{"formula": "ScHf3Co2", "sg": "#227", "xc": "r2SCAN meta-GGA", "shear modulus [GPa]": 40, "elastic modulus [GPa]": 107}
{"formula": "CsSc2Zr2N5", "sg": "P21/m", "xc": "r2SCAN meta-GGA", "shear modulus [GPa]": 41, "elastic modulus [GPa]": 97}
{"formula": "CsLi2Bi", "sg": "P63/mmc", "xc": "r2SCAN+rVV10", "shear modulus [GPa]": 11, "elastic modulus [GPa]": 26}
{"formula": "Mg3Ni2Sn", "sg": "#227", "xc": "r2SCAN+rVV10", "shear modulus [GPa]": 45, "elastic modulus [GPa]": 115}
{"formula": "Zr2WSi2", "sg": "#127", "xc": "r2SCAN meta-GGA", "shear modulus [GPa]": 117, "elastic modulus [GPa]": 289}
{"formula": "KIr4GaAl2Ge", "sg": "#129", "xc": "r2SCAN meta-GGA", "shear modulus [GPa]": 37, "elastic modulus [GPa]": 86}
{"formula": "YNiSi", "sg": "#109", "xc": "GGA-PBEsol", "shear modulus [GPa]": 52, "elastic modulus [GPa]": 136}
{"formula": "AlGeAsO6", "sg": "Pc", "xc": "r2SCAN+rVV10", "shear modulus [GPa]": 153, "elastic modulus [GPa]": 381}